We ran r2SCAN meta-GGA on a neutral Al vacancy in RuAl2B6 (space group R-3m) (36-atom cell, from the pure elements) and found that its defect formation energy is -2.1 eV. When a neutral In-on-Ga antisite (site 2 of 3) in Cu4InGa3O8 (space group P2/m) (32-atom cell, from the pure elements) is calculated with DFT (PBEsol), the defect formation energy is 1.4 eV. We ran r2SCAN meta-GGA on a neutral antimony antisite on the germanium site in a sheet of GeSb2Se2Te2 (28-atom cell, from the pure elements) and found that its defect formation energy is 0.4 eV. When neutral interstitial hydrogen in ordered Mg0.5Cd0.5Se (space group P3m1) (36-atom cell, from the pure elements) is calculated with PBE+D3(BJ) (remark: doubtful: it includes the strain energy of another functional's geometry), the defect formation energy is 2.0 eV.